Calculated properties

Formula, Space group, Method, rms vibrational amplitude of potassium along a single axis at T = 0 K [angstrom], rms vibrational amplitude of vanadium along a single axis at T = 0 K [angstrom], rms vibrational amplitude of sulfur along a single axis at T = 0 K [angstrom], rms vibrational amplitude of oxygen along a single axis at T = 0 K [angstrom]
KV(SO4)2, R-3, r2SCAN+U, 0.070, 0.042, 0.043, 0.062